We ran RPBE//rev-vdW-DF2 on Ir(C2H4)2Cp adsorbed on Ir(111) precovered with 5.6 CO per nm² (surface cell area 1.61 nm²) (remark: the same calculation in rev-vdW-DF2 missed its lab check on clean surfaces) and found that its formation energy (against Ir(C2H4)2Cp(g)) is 0.78 eV and its change in adsorption energy from the clean surface (positive if weaker) is 0.45 eV.